Calculated properties

TaTi2SnSe8 [No. 10], at 4 GPa
functional: PBE+D3(BJ)
remark: doubtful
density of states N(E) averaged over approximately EF ± 0.4 eV: 0.360 states/eV per atom

HgGa2Te4 [No. 82]
functional: GGA-PBE
remark: without LO-TO splitting
highest Γ-point phonon frequency: 202 cm-1

ordered ZnS0.875Se0.125 [No. 156], +1.5% biaxial strain parallel to (0001)
functional: GGA-PBE
calculated minimum vertical band gap: 1.481 eV

Cu4Ag2GaSn [No. 38], +1% biaxial strain parallel to (010)
functional: r²SCAN
longest center-to-vertex distance in the Ag coordination polyhedron: 3.127 Å
perpendicular strain ε⊥ along the (010) normal: -1.630 %